compound	space group	system	method	remark	result
palladium gold arsenide (Pd7AuAs2)	I4/mmm	-	DFT-PBEsol	-	Allen–Dynes logarithmic average frequency 11.5 meV; λ × mean-squared phonon energy 62 meV²
scandium hafnium nitride (ScHf2N3)	P-3m1	-	DFT-PBEsol	-	Allen–Dynes logarithmic average frequency 32.1 meV; London penetration depth λL in the clean limit 34 nm; ξ0 (clean limit) 404 nm; superconducting gap variation over the Fermi surface 49 %; λ × mean-squared phonon energy 958 meV²
LaMgCu	P-62m	-	DFT-PBEsol	-	Allen–Dynes logarithmic average frequency 8.9 meV; London penetration depth λL in the clean limit 81 nm; ξ0 (clean limit) 73 nm; superconducting gap variation over the Fermi surface 22 %; λ × mean-squared phonon energy 101 meV²
Nb3Mo	Fm-3m	-	DFT-PBEsol	-	Allen–Dynes logarithmic average frequency 15.7 meV; London penetration depth λL in the clean limit 29 nm; ξ0 (clean limit) 131 nm; superconducting gap variation over the Fermi surface 31 %; λ × mean-squared phonon energy 259 meV²
Rh	Fm-3m	spin-orbit: if heavy	DFT (r2SCAN)	-	Allen–Dynes logarithmic average frequency 21.2 meV; r2SCAN London penetration depth λL in the clean limit, including any SOC correction 23 nm; r2SCAN superconducting coherence length in the clean limit, including any spin-orbit correction 1254 nm; λ⟨ω²⟩ (r2SCAN, with any SOC correction) 200 meV²
Ni-Zn-Al compound NiZnAl4	P4/mmm	spin-orbit: if heavy	DFT (r2SCAN)	-	Allen–Dynes logarithmic average frequency 24.8 meV; λ⟨ω²⟩ (r2SCAN, with any SOC correction) 249 meV²
rock-salt ScS	Fm-3m	-	DFT-PBEsol	-	Allen–Dynes logarithmic average frequency 18.3 meV; London penetration depth λL in the clean limit 38 nm; ξ0 (clean limit) 107 nm; superconducting gap variation over the Fermi surface 57 %; λ × mean-squared phonon energy 326 meV²
Ho-Cd compound HoCd2	P6/mmm	-	DFT-PBEsol	-	Allen–Dynes logarithmic average frequency 8.5 meV; London penetration depth λL in the clean limit 44 nm; ξ0 (clean limit) 1343 nm; λ × mean-squared phonon energy 44 meV²
niobium rhodium silicide (NbRhSi)	Pnma	-	DFT-PBEsol	-	Allen–Dynes logarithmic average frequency 22.1 meV; λ × mean-squared phonon energy 91 meV²
MgTi3N4	R-3m	spin-orbit: if heavy	DFT (r2SCAN)	-	Allen–Dynes logarithmic average frequency 28.8 meV; r2SCAN London penetration depth λL in the clean limit, including any SOC correction 69 nm; r2SCAN superconducting coherence length in the clean limit, including any spin-orbit correction 45 nm; spread of the SC gap Δ(k) over the FS (r2SCAN, incl. any SOC correction) 55 %; λ⟨ω²⟩ (r2SCAN, with any SOC correction) 1041 meV²
Sn4As3	R-3m	-	DFT-PBEsol	-	Allen–Dynes logarithmic average frequency 12.0 meV; London penetration depth λL in the clean limit 43 nm; ξ0 (clean limit) 2097 nm; λ × mean-squared phonon energy 88 meV²
Sc2SbO	Pmmn	-	DFT-PBEsol	relaxed again into space group P4/nmm	Allen–Dynes logarithmic average frequency 18.7 meV; London penetration depth λL in the clean limit 68 nm; ξ0 (clean limit) 3509 nm; λ × mean-squared phonon energy 267 meV²
lanthanum niobium silicide (LaNbSi3)	I4mm	-	DFT-PBEsol	-	Allen–Dynes logarithmic average frequency 14.8 meV; London penetration depth λL in the clean limit 83 nm; ξ0 (clean limit) 58 nm; superconducting gap variation over the Fermi surface 48 %; λ × mean-squared phonon energy 312 meV²
lanthanum rhodium selenide (La3RhSe2)	Immm	spin-orbit: if heavy	DFT (r2SCAN)	-	Allen–Dynes logarithmic average frequency 9.0 meV; r2SCAN London penetration depth λL in the clean limit, including any SOC correction 87 nm; r2SCAN superconducting coherence length in the clean limit, including any spin-orbit correction 323 nm; λ⟨ω²⟩ (r2SCAN, with any SOC correction) 61 meV²
As3Se2	R-3m	-	DFT-PBEsol	-	Allen–Dynes logarithmic average frequency 9.4 meV; London penetration depth λL in the clean limit 46 nm; ξ0 (clean limit) 403 nm; superconducting gap variation over the Fermi surface 48 %; λ × mean-squared phonon energy 114 meV²
Sc-Zr-Tc-Ru compound ScZrTcRu	F-43m	-	DFT-PBEsol	-	Allen–Dynes logarithmic average frequency 18.3 meV; London penetration depth λL in the clean limit 41 nm; ξ0 (clean limit) 134 nm; superconducting gap variation over the Fermi surface 49 %; λ × mean-squared phonon energy 235 meV²
scandium magnesium oxide (Sc2MgO)	P63/mmc	spin-orbit: if heavy	DFT (r2SCAN)	-	Allen–Dynes logarithmic average frequency 25.7 meV; λ⟨ω²⟩ (r2SCAN, with any SOC correction) 274 meV²
Nd-Cu-Be compound NdCu4Be	P-6m2	-	DFT-PBEsol	-	Allen–Dynes logarithmic average frequency 13.1 meV; London penetration depth λL in the clean limit 48 nm; ξ0 (clean limit) 250 nm; superconducting gap variation over the Fermi surface 49 %; λ × mean-squared phonon energy 215 meV²
Ti2GeN	P63/mmc	-	DFT-PBEsol	-	Allen–Dynes logarithmic average frequency 29.0 meV; London penetration depth λL in the clean limit 45 nm; ξ0 (clean limit) 1285 nm; λ × mean-squared phonon energy 576 meV²
Nb4V2Si5	Ibam	-	DFT-PBEsol	-	Allen–Dynes logarithmic average frequency 23.3 meV; London penetration depth λL in the clean limit 93 nm; ξ0 (clean limit) 73 nm; superconducting gap variation over the Fermi surface 48 %; λ × mean-squared phonon energy 404 meV²
Zr-Cu-Ag compound ZrCu4Ag	F-43m	-	DFT-PBEsol	-	Allen–Dynes logarithmic average frequency 16.5 meV; London penetration depth λL in the clean limit 59 nm; ξ0 (clean limit) 315 nm; superconducting gap variation over the Fermi surface 41 %; λ × mean-squared phonon energy 161 meV²
Sc-Zr-Ru compound ScZrRu2	Fm-3m	-	DFT-PBEsol	-	Allen–Dynes logarithmic average frequency 18.8 meV; λ × mean-squared phonon energy 61 meV²
Y4P2Cl3	P-3m1	-	DFT-PBEsol	-	Allen–Dynes logarithmic average frequency 14.8 meV; London penetration depth λL in the clean limit 68 nm; ξ0 (clean limit) 745 nm; superconducting gap variation over the Fermi surface 93 %; λ × mean-squared phonon energy 165 meV²
Ge2SiAs3	P-3m1	-	DFT-PBEsol	-	Allen–Dynes logarithmic average frequency 14.6 meV; London penetration depth λL in the clean limit 32 nm; ξ0 (clean limit) 150 nm; superconducting gap variation over the Fermi surface 26 %; λ × mean-squared phonon energy 228 meV²